Simulation summary

Task: estimate the r²SCAN result for the Sc_Ga-V_Ga complex in GaN (gallium nitride) (in the q = -3 charge state) (remark: such values missed their lab check, which had only other elements).
Answer: initial-state Ga 2p binding-energy shift from the perfect crystal (mean over 2 atoms 2.8 Å from the defect's centre) -1.37 eV, initial-state Ga 2p binding-energy shift from the perfect crystal (mean over 2 atoms 3.5 Å from the defect's centre) -1.38 eV, initial-state Ga 2p binding-energy shift from the perfect crystal (one atom 3.8 Å from the defect's centre) -1.24 eV, initial-state Ga 2p binding-energy shift from the perfect crystal (one atom 4.1 Å from the defect's centre) -1.36 eV and initial-state Ga 2p binding-energy shift from the perfect crystal (mean over 2 atoms 4.4 Å from the defect's centre) -1.35 eV

Q: What does r²SCAN give for the V_Sb-Hᵢ complex in GaSb (gallium antimonide) (in the q = +2 charge state) (remark: such values missed their lab check, which had only other elements; one k-point can split like atoms by about 0.3 eV)?
A: The initial-state Ga 2p binding-energy shift from the perfect crystal (one atom 2.1 Å from the defect's centre) is -0.04 eV, the initial-state Ga 2p binding-energy shift from the perfect crystal (mean over 2 atoms 3.3 Å from the defect's centre) is 0.94 eV, the initial-state Ga 2p binding-energy shift from the perfect crystal (one atom 3.4 Å from the defect's centre) is 1.00 eV, the initial-state Sb 3d binding-energy shift from the perfect crystal (mean over 3 atoms 3.9 Å from the defect's centre) is 0.25 eV, the initial-state Sb 3d binding-energy shift from the perfect crystal (mean over 6 atoms 4.4 Å from the defect's centre) is 0.45 eV and the initial-state Sb 3d binding-energy shift from the perfect crystal (mean over 3 atoms 4.8 Å from the defect's centre) is 0.49 eV.

Q: What does r²SCAN give for the Ga_As-Mg_Ga complex in GaAs (gallium arsenide) (in the q = -1 charge state) (remark: such values missed their lab check, which had only other elements; one k-point can split like atoms by about 0.3 eV)?
A: The initial-state Ga 2p binding-energy shift from the perfect crystal (one atom 1.5 Å from the defect's centre) is -0.98 eV, the initial-state Ga 2p binding-energy shift from the perfect crystal (mean over 2 atoms 2.9 Å from the defect's centre) is -0.73 eV, the initial-state Ga 2p binding-energy shift from the perfect crystal (one atom 3.0 Å from the defect's centre) is -0.75 eV, the initial-state Ga 2p binding-energy shift from the perfect crystal (mean over 2 atoms 4.3 Å from the defect's centre) is -0.29 eV and the initial-state Ga 2p binding-energy shift from the perfect crystal (mean over 3 atoms 5.2 Å from the defect's centre) is -0.15 eV.

Q: What does r²SCAN give for N on P's site next to a vacancy of Ga in zinc-blende GaP [F-43m] (charge -3) (remark: such values missed their lab check, which had only other elements; one k-point can split like atoms by about 0.3 eV)?
A: The initial-state Ga 2p binding-energy shift from the perfect crystal (mean over 3 atoms 2.5 Å from the defect's centre) is -0.91 eV, the initial-state P 2p binding-energy shift from the perfect crystal (mean over 3 atoms 2.9 Å from the defect's centre) is -1.64 eV, the initial-state Ga 2p binding-energy shift from the perfect crystal (mean over 6 atoms 4.0 Å from the defect's centre) is -1.00 eV and the initial-state P 2p binding-energy shift from the perfect crystal (mean over 3 atoms 4.7 Å from the defect's centre) is -0.78 eV.

Task: estimate the r²SCAN result for the Si_In-V_Ga complex in CuAu-type GaInAs₂ (-2 charge state, (001) monolayer superlattice of In and Ga planes approximating the largely random alloy) (remark: such values missed their lab check, which had only other elements; one k-point can split like atoms by about 0.3 eV).
Answer: initial-state Ga 2p binding-energy shift from the perfect crystal (mean over 2 atoms 5.4 Å from the defect's centre) -0.66 eV and initial-state In 3d binding-energy shift from the perfect crystal (one atom 6.1 Å from the defect's centre) -0.54 eV